Simulation summary

Task: estimate the HSE06 hybrid DFT result for CsZnSbBr4Cl2 [C2, monoclinic] (remark: doubtful: it includes the strain energy of another functional's geometry).
Answer: ΔH_mix relative to CsZnSbCl6 (P312) and CsZnSbBr6 (P312) 0.318 meV atom⁻¹